crystal, space group, system, functional, remark, surface formation energy [J m-2]
D019 Ir₃W(101̄1) surface, No. 194, 16.1 Å slab, r2SCAN-L, doubtful: it includes the strain energy of another functional's geometry, 3.1
AsTi(001) surface, No. 198, 7.5 Å slab, r2SCAN+SOC, doubtful: it includes the strain energy of another functional's geometry, 0.4
Cr₃MoRh₄(100) surface, No. 139, 3.7 Å slab, PBEsol+SOC, not the ground state; doubtful, 3.0
AuIn₂Pd₈(001) surface, No. 12, 12.1 Å slab, SG4, doubtful: it includes the strain energy of another functional's geometry, 1.7
CHf₄N₅Zr₂(010) surface, No. 12, 9.6 Å slab, SOGGA, doubtful: it includes the strain energy of another functional's geometry, 3.2
ZrCoGe, P4/nmm, "(001) surface, 12.8 Å film", LDA, doubtful: it includes the strain energy of another functional's geometry, 1.7
SiTiZr(100) surface, No. 129, 5.6 Å slab, WC, doubtful: it includes the strain energy of another functional's geometry, 2.5
CeKSe₄(100) surface, No. 125, 6.3 Å slab, PBEsol+SOC, -, 0.6
BrF₂K₃(100) surface, No. 71, 4.3 Å slab, WC, -, 0.3
In2Ga3Sb5, I-4m2, "(100) surface, 4.4 Å film", r2SCAN+rVV10, doubtful: it includes the strain energy of another functional's geometry, 0.5
CoPtZn₂(110) surface, No. 225, 4.2 Å slab, r2SCAN, -, 1.2
Al₂GaP₃(101̄0) surface, No. 157, 11.6 Å slab, HSE06, -, 0.8